[r2SCAN+rVV10] LiBaAgTe2 (I-4m2), neutral Te vacancy: change in net magnetic moment per vacancy = 0.00 μ_B
[r2SCAN] Ti3Ru6AlSi2 (No. 70), neutral v_Ti center: change in net magnetic moment per vacancy = 0.00 μ_B
[r2SCAN] antiperovskite Ni3InN, neutral v_N center: change in net magnetic moment per vacancy = 0.00 μ_B
[r2SCAN+rVV10] beta-NaFeO2-type lithium thioindate, neutral v_In center: change in net magnetic moment per vacancy = 1 μ_B
[r2SCAN] ScIrZn (No. 63), neutral v_Zn center: change in net magnetic moment per vacancy = 0.00 μ_B
[r2SCAN] Chevrel-phase Mo3Se4, neutral v_Se center: change in net magnetic moment per vacancy = 0.00 μ_B
[PBEsol] Zr7RhCdIn (P4/mmm), neutral In vacancy: change in net magnetic moment per vacancy = 0.00 μ_B
[r2SCAN+rVV10] 3R-MoS2 (R3m), neutral S vacancy: change in net magnetic moment per vacancy = 0.00 μ_B
[r2SCAN] alpha-V2O5 (Pmmn), neutral O vacancy: change in net magnetic moment per vacancy = 2 μ_B
[r2SCAN] NiPd2AlSi2 (No. 62), neutral v_Ni center: change in net magnetic moment per vacancy = 0.00 μ_B
[r2SCAN] Ba2LuNbO6 (No. 225), neutral v_O center: change in net magnetic moment per vacancy = 0.00 μ_B
[r2SCAN+rVV10] LiCuIn2S4 (No. 82), neutral v_In center: change in net magnetic moment per vacancy = 2.9 μ_B